Computed values

- Co₂ZnAl₃ (P4/mmm): PBEsol (remark: without LO-TO splitting) highest optical phonon frequency at Γ 389 cm^-1
- Ag₂Al (Cm): HISS DOS near EF (about ±0.2 eV) 0.235 states/eV per atom
- Ti₅VN₃ (Cmmm), point defect C_N (site 4 of 4), on 1 of 12 sublattice sites: r2SCAN unit-cell edge length a 6.985 Å, unit cell dimension b 20.61 Å, unit cell dimension c 3.006 Å, average of the 6 shortest interatomic distances from the doping site 2.088 Å, change in cell volume per atom 0.549 %
- Y₄PtSe₂S (P2/m): r2SCAN unit-cell edge length a 7.088 Å, unit cell dimension b 3.984 Å, unit cell dimension c 7.128 Å
- (001) Mg₂Y surface (I4₁/amd), 13.8 Å slab: r²SCAN+D3(BJ)-ATM+SOC (remark: doubtful: it includes the strain energy of another functional's geometry) surface energy σ 0.99 J/m²
- Au₃Bi₅Sb (P31m), point defect Vac_Bi[0] (3-fold site), 27-atom host supercell: HSE06 DOS near EF (about ±0.4 eV) 0.397 states/eV per atom
- Hf₄ZrSc₃Al₁₂ (P1): vdW-DF3-opt2 (remark: doubtful: it includes the strain energy of another functional's geometry) ΔH_mix relative to HfZrAl₃ (C2) and HfScAl₃ (C2) 4.640 meV per atom
- chromium dioxide (Pnma): HSE06 max. atomic spin moment ms 2.191 Bohr magnetons
- (100) Cs₂GeCl₅Br surface (I4mm), 11.0 Å slab: r²SCAN+SOC (remark: doubtful: it includes the strain energy of another functional's geometry) surface energy σ 0.12 J/m²
- Zr₅InPb₃ (P6₃/mcm), point defect Ge_In, on 1 of 4 sublattice sites: PET-MAD-S 1.6 (machine-learned potential) ΔE_sub -1.35 eV
- Ir₇Pt (Fm3̄m), point defect Vac_Ir[0] (next to 10 Ir and 2 Pt), 32-atom host supercell: r²SCAN+SOC DOS near EF (about ±0.4 eV) 1.016 states/eV per atom
- Mg₃Zn₄O₇ (C2/m), point defect Zn_Mg[0] (site 1 of 2), 28-atom host supercell: r2SCAN mean outward displacement of first-shell atoms from the defect site 0.023 Å, largest displacement magnitude among host-lattice atoms 0.026 Å
- InSb₂Te₄ (R3̄m): LDA DOS near EF (about ±0.2 eV) 0.421 states/eV per atom
- Ti4SiC2Sb (P-6m2), (11-20) surface, 7.8 Å film: HSE12 (remark: doubtful: it includes the strain energy of another functional's geometry) surface energy σ 1.97 J/m²
- ScInS₃, 2D sheet: PBEsol EA 4.67 eV
- Sc2InSe (P63/mmc), (11-20) surface, 3.6 Å film: HSE06 (remark: doubtful: it includes the strain energy of another functional's geometry) surface energy σ 0.96 J/m²